formula  symmetry  case  theory  static dielectric constant κ
rhombohedral Sr2AsBr  R-3m  -  r²SCAN  12
ScInN2  R3m  -  GGA-PBEsol  13
AlInSi$_2$O$_7$  C2  -  GGA-PBEsol  13
LiNbO2  P63/mmc  -3% uniaxial strain along [11-20]  r²SCAN  14